Calculated properties

Mg₈As₄BrCl₃ (space group R3̄m, #166) by GGA-PBE -> formation energy from the elements -0.93 eV/atom
Li2Zn2PAs (space group R3m), (11-20) surface, 4.1 Å film by GGA-PBE -> E_vac − E_VBM 4.14 eV